Simulation summary

We ran r2SCAN on Sc3Ni4Zn2 (C2/m) and found that its energy of formation is -0.4 eV per atom.
When La4AsP2S (Imma) is calculated with r2SCAN+rVV10, the energy of formation is -2.0 eV per atom.